At the HSE06 level, orthorhombic Ga$_{2}$Te$_{3}$ (space group Imm2, no. 44) shows a calculated bandgap of 0.9 eV. Experiment gives Ga2Te3 (F-43m) a band gap of 1.3 eV.
At the HSE06 level, Li5Ag2CuMg4Ge4Te16 (space group P-4) shows a calculated bandgap of 1.6 eV.
At the HSE06 level, monoclinic K$_{3}$Bi$_{2}$InS$_{6}$ (space group C2/m, no. 12) shows a calculated bandgap of 2.5 eV.
According to HSE06, trigonal Li$_{2}$PtC$_{2}$ (space group P-3m1, no. 164) has a calculated bandgap of 0.5 eV.
According to HSE06, BaTb2PdO5 (space group Pnma) (remark: 4f levels left out) has a calculated bandgap of 3.4 eV.
At the HSE06 level, orthorhombic ZrSn$_{3}$O$_{8}$ (space group Pmmm, no. 47) shows a calculated bandgap of 3.4 eV.
According to r2SCAN+rVV10, Zr3W3Sb4Te10 (space group R3m) has a calculated bandgap of 0.7 eV.
At the r2SCAN+rVV10 level, rhombohedral CaSnTe$_{2}$ (space group R-3m, no. 166) shows a calculated bandgap of 1.3 eV.